First-principles data

Calculations on InNaOS (space group #25) with DFT (PBE) yield a calculated HOMO-LUMO gap of 0.188 eV.
With AM05, we obtain for a (10-10)-cut slab of Fe<sub>2</sub>Ni intermetallic (film thickness ~10 Å, {211}-oriented with respect to the parent cubic axes, Mn in place of the outermost Fe) a D(E) averaged from about 0.2 eV below to about 0.2 eV above E<sub>F</sub> of 1.196 states/eV per atom, an electron spin polarization in an energy window around E<sub>F</sub> of -56.96 % and a largest single-site spin moment (m<sub>max</sub>) of 3.816 μ_B.
Calculations on the hafnium zirconium titanium nitride HfZrTi<sub>4</sub>N<sub>6</sub> (space group #6) with DFT (r2SCAN) (remark: doubtful: it includes the strain energy of another functional's geometry) yield a mixing enthalpy with respect to P2/m ZrTi<sub>2</sub>N<sub>3</sub> and P2/m HfTi<sub>2</sub>N<sub>3</sub> of -1.544 meV/atom.
With HSE06@PBE, we obtain for a (11-20)-oriented surface of α-lithium aluminate (5.7 Å thick film) a calculated energy gap of 5.17 eV.
With DFT (LDA), we obtain for In3AlAs4 (space group Cm) (remark: doubtful: the gap is so narrow that the bands may be crossed or inverted) a calculated minimum vertical band gap of 0.139 eV.
Calculations on a sheet of GeBiSbTe₄ (space group R3m, no. 160) (1 monolayer) with DFT (r2SCAN) (remark: doubtful) yield an ionization energy of 5.23 eV.
With DFT (PBE), we obtain for a 2D sheet of Sn<sub>3</sub>SiS<sub>4</sub>Se<sub>4</sub> (remark: doubtful) an ionization energy of 6.25 eV.
Calculations on a 2D sheet of 3R-MoSSe (space group #160) (2-layer) with revTPSS (remark: doubtful) yield a conduction band minimum below the vacuum level of 3.66 eV.
Calculations on Hf<sub>2</sub>Si<sub>3</sub>C<sub>5</sub> (space group #156) with HSE06@PBE yield a calculated widest band gap in the vicinity of the Fermi level of 2.059 eV and a calculated HOMO-LUMO gap of 2.059 eV.
With HSE06@PBE, we obtain for a (100)-oriented surface of Al<sub>2</sub>GaNP<sub>2</sub> (space group #119) (3.7 Å thick film) a calculated energy gap of 2.28 eV.
With DFT (LDA), we obtain for a sheet of ZrTeSe (remark: doubtful: it includes the strain energy of another functional's geometry) an enthalpy of mixing from the two-dimensional end members ZrSe<sub>2</sub> and ZrTe<sub>2</sub> of the same structure type of 3.802 meV/atom.
With DFT (r2SCAN), we obtain for a Nb-for-Zr substitution (site 2 of 2) in hafnium zirconium oxide HfZr<sub>3</sub>O<sub>8</sub> (space group #25) (1/12 substitution) a total spin magnetic moment of the cell of 1 μ_B and a largest single-site spin moment (m<sub>max</sub>) of 0.463 μ_B.
Calculations on a neutral Se vacancy (next to 3 Ga) in YGaSe3 (space group P3m1) (35-atom cell) with hybrid DFT (HSE06) yield a calculated widest band gap in the vicinity of the Fermi level of 1.177 eV and a calculated HOMO-LUMO gap of 1.177 eV.
Calculations on a (11-20)-oriented surface of calcium nitride hydride (space group #164) (7.0 Å thick film) with DFT (PBE) yield a conduction band minimum below the vacuum level of 1.60 eV.
With r2SCAN+D3(BJ), we obtain for a 2D sheet of Mg<sub>2</sub>H<sub>2</sub>O<sub>3</sub> (space group #164) (1-layer) a conduction band minimum below the vacuum level of 0.60 eV.
With DFT (PBE), we obtain for a neutral Zn-on-Si antisite in Zn2SiO4 (space group I-42d) (28-atom cell, from the pure elements) a defect formation enthalpy ΔH<sub>f</sub> of 8.27 eV.
Calculations on the (010) surface of monoclinic Li2ZrO3 (space group C2/c) (4.5 Å film) with DFT (r2SCAN) yield an ionization energy of 4.93 eV.
With DFT (PBE), we obtain for a (001)-oriented surface of rock salt scandium nitride (space group #225) (15.8 Å thick film) an E<sub>vac</sub> − E<sub>F</sub> of 3.57 eV.
Calculations on the sodium lithium hydride NaLiH<sub>2</sub> (space group #123) with DFT (r2SCAN) yield a calculated energy gap of 4.32 eV.
Calculations on GeSb<sub>2</sub>Se<sub>2</sub>Te<sub>2</sub> (space group #160) with DFT (LDA) yield an electron band mass of 0.12 m₀.
Calculations on α-LiGaO2 (space group R-3m) with SevenNet-0 (machine-learned potential) yield a ΔH<sub>f</sub> of -2.00 eV/atom.
Calculations on a (10-10)-oriented surface of indium nitride (6.2 Å thick film) with hybrid DFT (HSE06) yield a calculated energy gap of 1.32 eV. Measurements on bulk InN (wurtzite, P63mc) find a band gap of 0.7 eV (298 K, approximate).
Calculations on a (001)-oriented surface of tantalum niobium carbide TaNb<sub>2</sub>C<sub>3</sub> (space group #71) (4.8 Å thick film) with vdW-DF-cx yield a D(E) averaged from about 0.2 eV below to about 0.2 eV above E<sub>F</sub> of 0.651 states/eV per atom.
With PET-OMAD-S (machine-learned potential), we obtain for SnCSi<sub>4</sub> (space group #1) a ΔH<sub>f</sub> of 0.19 eV/atom.